DFT results

| formula | symmetry | system | functional | remark | result |
|---|---|---|---|---|---|
| ScNbGa2 | - | film with its surfaces parallel to the (110) planes, approximately 8 Å thick, with Ta on the outermost Nb sites | PBE | - | mean density of states in a window of roughly ±0.2 eV centred on E_F 0.741 states/eV per atom |
| Au | Fm-3m | (110) surface, 22.9 Å film | LDA | - | mean density of states in a window of roughly ±0.2 eV centred on E_F 0.311 states/eV per atom |
| LaBi | - | (001) film, about 10 Å thick | PW91 | doubtful | mean density of states in a window of roughly ±0.2 eV centred on E_F 0.097 states/eV per atom |
| Zr3CN2 | Immm | (010) face, slab thickness = 9.2 Å | PBEsol | - | mean density of states in a window of roughly ±0.2 eV centred on E_F 0.239 states/eV per atom |
| α-ZrSi | Pnma | - | RPBE | - | mean density of states in a window of roughly ±0.2 eV centred on E_F 0.255 states/eV per atom |
| Na6ZnSn2 | C2/m | (010) face, slab thickness = 8.1 Å | PBEsol | - | mean density of states in a window of roughly ±0.2 eV centred on E_F 0.380 states/eV per atom |
| HfTiN | Cmmm | (010) surface, 11.2 Å film | rev-vdW-DF2 | - | mean density of states in a window of roughly ±0.2 eV centred on E_F 0.826 states/eV per atom |
| GaSb | I-4m2 | (100) face, slab thickness = 16.3 Å | PBEsol | doubtful | mean density of states in a window of roughly ±0.2 eV centred on E_F 0.443 states/eV per atom |
| MnFeP2 | Pmn21 | (010) face, slab thickness = 15.5 Å | r2SCAN | - | mean density of states in a window of roughly ±0.2 eV centred on E_F 0.547 states/eV per atom; spin polarisation near the Fermi level -53.66 %; highest spin moment of any atom 2.762 μB |
| MnRhP4 | P2/m | - | r2SCAN | - | mean density of states in a window of roughly ±0.2 eV centred on E_F 0.259 states/eV per atom; spin polarisation near the Fermi level -39.91 %; highest spin moment of any atom 0.279 μB |
| ZrTiSe4 | P2/m | 2D sheet, 2-layer slab | revPBE | doubtful | mean density of states in a window of roughly ±0.2 eV centred on E_F 0.167 states/eV per atom |
| RuIr | P-6m2 | (11-20) face, slab thickness = 5.4 Å | BLYP | - | mean density of states in a window of roughly ±0.2 eV centred on E_F 1.591 states/eV per atom |